DFT results

## Ga2Al5As7 [R3m], neutral As vacancy (site 2 of 7), 42-atom cell
vdW-DF3-opt1 results
calculated width of the largest electronic gap close to E<sub>F</sub>: 0.299 eV
calculated E<sub>LUMO</sub> − E<sub>HOMO</sub>: 0.000 eV

## InGa3P2As2 [Pmm2]
r2SCAN meta-GGA results
calculated width of the largest electronic gap close to E<sub>F</sub>: 1.181 eV
calculated E<sub>LUMO</sub> − E<sub>HOMO</sub>: 1.181 eV

## B2 TiRu, Y-for-Ru substitution (Y<sub>Ru</sub>), 1 in 16
DFT (PBEsol) results
ΔE<sub>sub</sub>: 4.04 eV

## Sb4 Se1 Te5(1 0 0) slab [Imm2], 4.3 Å film
SCAN+rVV10 results
remark: doubtful: it includes the strain energy of another functional's geometry
γ<sub>surf</sub>: 0.29 J/m2

## La2Ag3InAl4 [P-4m2], Cd substituting for Ag (5-fold site), 1 in 12
PET-OMAD-S (machine-learned potential) results
ΔE<sub>sub</sub>: 0.32 eV

## thortveitite-type Sc<sub>2</sub>Ge<sub>2</sub>O<sub>7</sub> [C2/m], Y-for-Sc substitution (Y<sub>Sc</sub>), 1 in 6
SOGGA11 results
remark: doubtful: it includes the strain energy of another functional's geometry
ΔE<sub>sub</sub>: -0.46 eV

## Al1 Cd1 Cu1 Te3(0 1 0) slab [Cm], 6.5 Å film
PET-OMat-S (machine-learned potential) results
γ<sub>surf</sub>: 0.28 J/m2

## Y6As5S [C2/m], neutral Y vacancy (site 1 of 2), 36-atom cell, from the pure elements
SevenNet-0 (machine-learned potential) results
formation enthalpy: 3.79 eV

## Ag1 Ga1 Zn1(1 1 0) slab [I4mm], 12.2 Å film
r2SCAN+rVV10 results
γ<sub>surf</sub>: 0.71 J/m2

## Ga1 Rh1 Ta4 [I422]
PET-OMAD-S (machine-learned potential) results
volume per atom: 16.6 Å³/atom

## δ-TaNO
HSE06 hybrid DFT results
calculated energy gap: 2.64 eV
measured: TaNO (P21/c): band gap 2.5 eV

## Hf2 S2 Se4 Ti1 [P-3m1], neutral missing Ti atom (v<sub>Ti</sub>), 36-atom cell, from the pure elements
HSE06+D3(BJ) results
remark: doubtful: it includes the strain energy of another functional's geometry
formation enthalpy: 8.88 eV

## Al1 Co2 Si2 [P-3m1], Zr-for-Al substitution (Zr<sub>Al</sub>), 1 in 9
r2SCAN+rVV10 results
average DOS within approximately ±0.4 eV of the Fermi level: 0.303 states/eV per atom

## Hf2 S3 Se3 Sn1 [P3m1], neutral Se-on-S antisite defect (Se<sub>S</sub>) (site 1 of 3), 63-atom cell
HSE06+D3(BJ) results
calculated width of the largest electronic gap close to E<sub>F</sub>: 0.925 eV
calculated E<sub>LUMO</sub> − E<sub>HOMO</sub>: 0.925 eV

## C4 Cr6 Hf1 N4 Ti1 [P-1]
r2SCAN meta-GGA results
average DOS within approximately ±0.4 eV of the Fermi level: 0.490 states/eV per atom
mixing energy relative to HfCr<sub>3</sub>C<sub>2</sub>N<sub>2</sub> and TiCr<sub>3</sub>C<sub>2</sub>N<sub>2</sub> in the C2/m structure: 6.401 meV/atom

## Ca5PdAg4 [P4/mmm], (101) surface, 10.6 Å film
r2SCAN+D3(BJ) results
remark: doubtful: it includes the strain energy of another functional's geometry
γ<sub>surf</sub>: 0.98 J/m2

## Ge1 Nb1 Pt1 [P2<sub>1</sub>/m], neutral missing Nb atom (v<sub>Nb</sub>) (next to 5 Ge and 5 Pt), 36-atom cell, from the pure elements
r2SCAN meta-GGA results
formation enthalpy: 0.79 eV

## Cl1 In1 K6 Te4 [P6<sub>3</sub>mc], Sb-for-Te substitution (Sb<sub>Te</sub>) (4-fold site), 1 in 8
DFT (PBEsol) results
total magnetization of the cell: 1 μ_B
largest local magnetic moment (spin contribution): 0.348 μ_B

## Ge6 Mo5 W5 [P1], neutral missing Ge atom (v<sub>Ge</sub>) (next to 5 Mo and 5 W), 32-atom cell
r2SCAN meta-GGA results
mean radial shift ⟨Δr⟩ of the defect's first neighbours (negative if inward): -0.071 Å
largest atomic shift in the host crystal: 0.160 Å

## Al1 Ga4 In3 Mn4 [Imm2]
MACE-MPA-0 (machine-learned potential) results
remark: not the ground state
bulk elastic modulus: 71 GPa

## In1 O3 Sb1 [R-3], nanosheet, 1 layer
MS0 results
effective mass of electrons: 0.75 m_e

## C3 Hf1 N3 Ti5 [P4mm], neutral missing Hf atom (v<sub>Hf</sub>), 48-atom cell, from the pure elements
r2SCAN+SOC results
formation enthalpy: 6.09 eV

## Ga4 Pt6 Sr1 [P-6m2], neutral C in an interstitial position (C<sub>i</sub>), 33-atom cell
HSE06 hybrid DFT results
average DOS within approximately ±0.4 eV of the Fermi level: 0.299 states/eV per atom

## Ca2 Ge4 Ir3 Ni1 [C222], In-for-Ge substitution (In<sub>Ge</sub>) (site 1 of 3), 1 in 12
PET-OMat-S (machine-learned potential) results
ΔE<sub>sub</sub>: 0.76 eV

## Al1 As4 In5 P2 [Cm], neutral missing P atom (v<sub>P</sub>) (next to 4 In), 36-atom cell
r2SCAN meta-GGA results
calculated width of the largest electronic gap close to E<sub>F</sub>: 0.273 eV
calculated E<sub>LUMO</sub> − E<sub>HOMO</sub>: 0.000 eV

## Ag1 Mg1 O6 Se2 [C2/m], I-for-Se substitution (I<sub>Se</sub>), 1 in 6
HSE06 hybrid DFT results
average DOS within approximately ±0.4 eV of the Fermi level: 0.030 states/eV per atom

## Bi1 Cs1 Mg1(1 0 0) slab [P4/nmm], 5.0 Å film
TM results
calculated energy gap: 0.96 eV

## CaLa2In9 [P4/mmm], neutral In vacancy (site 4 of 4), 24-atom cell, from the pure elements
TM results
remark: doubtful: it includes the strain energy of another functional's geometry
formation enthalpy: 1.46 eV

## As2 Au3 La1 [P-1], Ba-for-La substitution (Ba<sub>La</sub>), 1 in 4
HSE06 hybrid DFT results
average DOS within approximately ±0.4 eV of the Fermi level: 0.185 states/eV per atom

## K2ZnO2 [Ibam], neutral Kr interstitial, 30-atom cell, from the pure elements
r2SCAN+D4 results
formation enthalpy: 2.98 eV

## NbPtSi [Pnma], (110) surface, 4.9 Å film
r2SCAN meta-GGA results
mean nearest-neighbour distance: 2.450 Å
extent of the slab's atomic coordinates along the surface normal: 3.632 Å
min. internuclear distance: 2.357 Å

## As2 Ga3 In1 Sb2 [Cm]
PET-OMat-S (machine-learned potential) results
bulk elastic modulus: 47 GPa